NaHgF3 [P2_13]; r2SCAN meta-GGA; cv at 298 K: 0.407 kJ/(kg K)
BaPdF4 [I4/mcm]; r2SCAN meta-GGA; cv at 298 K: 0.411 kJ/(kg K)
szomolnokite (FeSO4·H2O); r2SCAN+U; cv at 298 K: 0.760 kJ/(kg K)
Ag2BiO3 [Pnn2]; r2SCAN meta-GGA; cv at 298 K: 0.277 kJ/(kg K)
LiAlSiO4·H2O [Pna21]; r2SCAN meta-GGA; cv at 298 K: 1.01 kJ/(kg K)
Al2GeBr8 [C2/m]; r2SCAN+rVV10; cv at 298 K: 0.336 kJ/(kg K)
ZnMo2O7 [P21]; r2SCAN meta-GGA; cv at 298 K: 0.500 kJ/(kg K)
Tb3FeGaS7 [P63]; r2SCAN meta-GGA; cv at 298 K: 0.332 kJ/(kg K)